First-principles data

r2SCAN meta-GGA gives SrGe4O9 (space group C2) a shear modulus μ of 56 GPa and a Young's modulus of 146 GPa.
r2SCAN meta-GGA predicts that LuMn4Al8 (space group I4/mmm) has a heat of formation of -0.36 eV atom⁻¹.
DD-r²SCANH with spin-orbit coupling gives lithiowodginite (LiTa3O8) a minimum direct energy gap less the fundamental gap with the dielectric-dependent hybrid DD-r²SCANH of 0.10 eV.
r2SCAN meta-GGA gives LaMg3Rh (space group P2_1/m) an intrinsic London penetration depth from r²SCAN, with any correction for spin-orbit coupling of 81 nm, a ξ_clean (r²SCAN, incl. spin-orbit coupling correction, if any) of 2802 nm, a λ_ep⟨(ħω)²⟩ of 85 meV² and an ω_log (r2SCAN, with any SOC correction) of 10.7 meV.
r²SCAN+rVV10 gives CdBeTe2 (space group P-4m2) a net magnetic moment μ of 0.00 Bohr magnetons per atom.
isotropic Eliashberg theory in r²SCAN gives Hf4TiC5 (space group I4/m) a T_c obtained from the isotropic Eliashberg equations with the r²SCAN functional of 0.0 K.
r2SCAN meta-GGA predicts that alpha-Rh2O3 has a shear modulus μ of 112 GPa and a Young's modulus of 293 GPa.
r2SCAN meta-GGA gives HfZr2Zn (space group Cmcm) a cell volume per atom of 20.9 Å3/atom.
r2SCAN meta-GGA predicts that the (10-1) surface of HgTeO3 (space group P-1) has a specific surface energy of 0.23 J/m^2.
an independent-particle absorption spectrum (r²SCAN, shifted to HSE06's gap) gives Sb2TeSe2 (space group R3m) a calculated absorption onset offset E_onset − E_g of 0.02 eV, a birefringence (λ = 589 nm) of 2.354 and a n at 589 nm of 5.31.
DD-RSH-CAM with spin-orbit coupling predicts that K2Te3 (space group Cmc21) has a calculated band gap of 0.99 eV.
r²SCAN, from the Fermi surface predicts that Mg4Pt2Cd (space group R-3m) has a ⟨ħω_p⟩ of 5.31 eV.
DD-r²SCANH with spin-orbit coupling predicts that tetragonal ZrOS has a calculated band gap of 1.72 eV.
HSE06 with spin-orbit coupling gives AgMg2InTe4 (space group I-42m) a calculated band gap of 1.79 eV.
r2SCAN meta-GGA gives KN5 (space group Cmcm) a heat of formation of 0.03 eV atom⁻¹.
r2SCAN meta-GGA predicts that La3NiGa (space group C2/m) has a shear modulus μ of 13 GPa and a Young's modulus of 36 GPa.